Computed values

Calculations on a nickel dopant on a platinum site (Ni_Pt) (11-fold site) in hexagonal diplatinum silicide (Pt2Si) (space group P-62m) (dopant: Ni, 8.33%) with HSE06 hybrid DFT yield a density of states within about 0.4 eV of the Fermi energy of 0.150 states/eV per atom.
With r2SCAN+SOC, we obtain for a phosphorus dopant on a silicon site (P_Si) (site 2 of 3) in a sheet of ordered Ge0.4Si0.6C (1 of 12 replaced) a density of states within about 0.4 eV of the Fermi energy of 0.101 states/eV per atom.
Calculations on a neutral missing carbon atom (Va_C) (next to 2 Ti and 4 V) in tetragonal TiVC (space group I-4m2) (periodic cell with 30 atoms) with DFT (PBEsol) (remark: doubtful: the average over energy may be far from the value at the Fermi level itself, and can even change the other way) yield a density of states within about 0.4 eV of the Fermi energy of 0.699 states/eV per atom.
Calculations on a neutral S vacancy (site 2 of 6) in TaWS3Se (space group Pm) (24-atom cell) with HSE06+D3(BJ) yield a density of states within about 0.4 eV of the Fermi energy of 0.247 states/eV per atom.